Simulation summary

Task: estimate the r²SCAN result for CaRu$_{3}$V$_{2}$ [P4/mmm].
Answer: ε″ (interband, 0.5 eV) 43, ε″ (interband, 0.75 eV) 54, ε″ (interband, 1 eV) 48, ε″ (interband, 1.25 eV) 49, ε″ (interband, 1.5 eV) 36 and ε″ (interband, 2 eV) 41

Task: estimate the r²SCAN result for Au$_{4}$Ba$_{3}$Zn$_{7}$ [C2/m].
Answer: ε″ (interband, 0.5 eV) 75, ε″ (interband, 0.75 eV) 54, ε″ (interband, 1 eV) 39, ε″ (interband, 1.25 eV) 28, ε″ (interband, 1.5 eV) 24 and ε″ (interband, 2 eV) 15

Q: What does r²SCAN give for Sc3Ir2Si4 [C2/m]?
A: The ε″ (interband, 0.5 eV) is 51, the ε″ (interband, 0.75 eV) is 34, the ε″ (interband, 1 eV) is 27, the ε″ (interband, 1.25 eV) is 24, the ε″ (interband, 1.5 eV) is 21 and the ε″ (interband, 2 eV) is 18.

Task: estimate the r²SCAN result for Cu3Si [Pm-3n].
Answer: ε″ (interband, 0.5 eV) 29, ε″ (interband, 0.75 eV) 20, ε″ (interband, 1 eV) 13, ε″ (interband, 1.25 eV) 14, ε″ (interband, 1.5 eV) 32 and ε″ (interband, 2 eV) 41

Task: estimate the r²SCAN result for AuSiY$_{2}$ [Amm2].
Answer: ε″ (interband, 3 eV) 8.1 and ε″ (interband, 5 eV) 10

Task: estimate the r²SCAN result for MoSi2-type AlAu$_{2}$.
Answer: ε″ (interband, 3 eV) 14 and ε″ (interband, 5 eV) 4.5

Q: What does r²SCAN give for Pt$_{9}$TiZr$_{2}$ [P4/mmm]?
A: The ε″ (interband, 0.5 eV) is 16, the ε″ (interband, 0.75 eV) is 13, the ε″ (interband, 1 eV) is 20, the ε″ (interband, 1.25 eV) is 29, the ε″ (interband, 1.5 eV) is 30 and the ε″ (interband, 2 eV) is 37.

Q: What does r2SCAN+rVV10 give for In2GaBi [P21/m]?
A: The ε″ (interband, 0.5 eV) is 184, the ε″ (interband, 0.75 eV) is 110, the ε″ (interband, 1 eV) is 79, the ε″ (interband, 1.25 eV) is 56, the ε″ (interband, 1.5 eV) is 39 and the ε″ (interband, 2 eV) is 22.

Q: What does r²SCAN give for Al$_{2}$SrZn$_{3}$ [Cmcm]?
A: The ε″ (interband, 3 eV) is 14 and the ε″ (interband, 5 eV) is 3.8.

Task: estimate the r²SCAN result for SrYZn$_{2}$ [P4/mmm].
Answer: ε″ (interband, 3 eV) 8.4 and ε″ (interband, 5 eV) 4.4

Task: estimate the r²SCAN result for CuPd$_{4}$Sn$_{2}$Sr [R-3m].
Answer: ε″ (interband, 0.5 eV) 60, ε″ (interband, 0.75 eV) 27, ε″ (interband, 1 eV) 15, ε″ (interband, 1.25 eV) 12, ε″ (interband, 1.5 eV) 11 and ε″ (interband, 2 eV) 9.8

Task: estimate the r²SCAN result for Ag$_{6}$InZn$_{6}$ [P6/mmm].
Answer: ε″ (interband, 0.5 eV) 83, ε″ (interband, 0.75 eV) 81, ε″ (interband, 1 eV) 71, ε″ (interband, 1.25 eV) 59, ε″ (interband, 1.5 eV) 42 and ε″ (interband, 2 eV) 20